{"formula": "a-InGaZnO4", "case": "H atom (neighbours Zn at 1.71 Å (which has 4 O), In at 1.86 Å (5 O); nearest O at 2.43 and 2.66 Å) at interstitial H (charge -1; as H on metal; nearest metals Zn at 1.7 Å, In at 1.9 Å, Zn at 2.6 Å, Zn at 3.4 Å and Ga at 3.4 Å)", "xc": "HSE06 on r2SCAN geometries", "remark": "such values missed their lab check, which had only other elements; a learned potential made the glass; usually not the lowest form at this charge", "quadrupole coupling C_Q of ²H [MHz]": 0.082, "field-gradient asymmetry η": 0.06}
{"formula": "amorphous In-Ga-Zn oxide (In:Ga:Zn = 1:1:4)", "case": "H atom (of a hydroxyl; nearest O at 0.981 and 1.89 Å; its O has Ga at 1.90 Å (which has 4 O), Zn at 2.04 Å (4 O)) at interstitial H (charge +1; as a hydroxyl; nearest metals Ga at 2.4 Å, Zn at 2.6 Å, In at 2.6 Å, Ga at 3.1 Å and Ga at 3.5 Å)", "xc": "r2SCAN", "remark": "such values missed their lab check, which had only other elements; a learned potential made the glass", "quadrupole coupling C_Q of ²H [MHz]": 0.246, "field-gradient asymmetry η": 0.04}
{"formula": "amorphous In-Ga-Zn oxide (In:Ga:Zn = 1:1:2)", "case": "H atom (of a hydroxyl; nearest O at 0.996 and 1.71 Å; its O has Zn at 2.10 Å (which has 4 O), In at 2.18 Å (6 O), In at 2.35 Å (5 O)) at interstitial H (charge +1; as a hydroxyl; nearest metals Zn at 2.2 Å, Zn at 2.5 Å, In at 2.6 Å, In at 2.8 Å and In at 2.8 Å)", "xc": "LAK on r2SCAN geometries", "remark": "such values missed their lab check, which had only other elements; a learned potential made the glass", "quadrupole coupling C_Q of ²H [MHz]": 0.198, "field-gradient asymmetry η": 0.07}
{"formula": "In-Ga-Zn oxide (amorphous, 3:1:2 metal atomic ratio)", "case": "H atom (of a hydroxyl; nearest O at 0.977 and 1.91 Å; its O has In at 2.27 Å (which has 6 O), In at 2.30 Å (5 O), In at 2.32 Å (6 O)) at interstitial H (charge -1; as a hydroxyl; nearest metals In at 2.3 Å, In at 2.4 Å, In at 2.4 Å, In at 2.8 Å and In at 2.9 Å)", "xc": "LAK on r2SCAN geometries", "remark": "such values missed their lab check, which had only other elements; a learned potential made the glass; it may ionize in a larger cell; metals trap two of the electrons, and in HSE06 such forms are almost never as stable as charge +1", "quadrupole coupling C_Q of ²H [MHz]": 0.256, "field-gradient asymmetry η": 0.07}
{"formula": "non-crystalline In-Zn oxide of metal composition In:Zn = 1:3", "case": "H atom (of a hydroxyl; nearest O at 0.985 and 1.67 Å; its O has Zn at 1.97 Å (which has 4 O), Zn at 2.17 Å (5 O), Zn at 2.37 Å (5 O)) at interstitial H (charge -1; as a hydroxyl; nearest metals Zn at 2.3 Å, Zn at 2.4 Å, Zn at 2.5 Å, Zn at 2.7 Å and Zn at 2.9 Å)", "xc": "LAK on r2SCAN geometries", "remark": "such values missed their lab check, which had only other elements; a learned potential made the glass; it may ionize in a larger cell; metals trap two of the electrons, and in HSE06 such forms are almost never as stable as charge +1; includes a lasting rearrangement of the glass", "quadrupole coupling C_Q of ²H [MHz]": 0.227, "field-gradient asymmetry η": 0.03}
{"formula": "amorphous In-Ga-Zn oxide (In:Ga:Zn = 3:1:1)", "case": "H atom (neighbours In at 1.81 Å (which has 4 O), Ga at 1.85 Å (4 O); nearest O at 2.28 and 2.51 Å) at interstitial H (charge -1; as H on metal; nearest metals In at 1.8 Å, Ga at 1.9 Å, In at 2.8 Å, In at 3.0 Å and In at 3.2 Å)", "xc": "HSE06 on r2SCAN geometries", "remark": "such values missed their lab check, which had only other elements; a learned potential made the glass; usually not the lowest form at this charge", "quadrupole coupling C_Q of ²H [MHz]": 0.062, "field-gradient asymmetry η": 0.24}
{"formula": "non-crystalline Ga-Zn oxide of metal composition Ga:Zn = 1:5", "case": "H atom (of a hydroxyl; nearest O at 0.968 and 2.31 Å; its O has Zn at 2.02 Å (which has 4 O), Zn at 2.11 Å (5 O), Zn at 2.12 Å (4 O)) at interstitial H (charge +1; as a hydroxyl; nearest metals Zn at 2.3 Å, Zn at 2.4 Å, Zn at 2.5 Å, Zn at 2.7 Å and Zn at 2.7 Å)", "xc": "r2SCAN", "remark": "such values missed their lab check, which had only other elements; a learned potential made the glass; includes a lasting rearrangement of the glass", "quadrupole coupling C_Q of ²H [MHz]": 0.294, "field-gradient asymmetry η": 0.02}
{"formula": "In-Ga-Zn oxide (amorphous, 2:1:1 metal atomic ratio)", "case": "H atom (neighbours Zn at 1.65 Å (which has 3 O), Zn at 1.81 Å (3 O); nearest O at 2.72 and 2.75 Å) at an O vacancy holding one H (charge +1; as H on metal; the missing O was bonded to 2 In and 2 Zn; nearest metals Zn at 1.8 Å, Zn at 2.0 Å, In at 2.3 Å, In at 2.6 Å and Ga at 3.4 Å)", "xc": "HSE06 on r2SCAN geometries", "remark": "such values missed their lab check, which had only other elements; a learned potential made the glass; the sign means little, as η is near 1", "quadrupole coupling C_Q of ²H [MHz]": 0.041, "field-gradient asymmetry η": 0.97}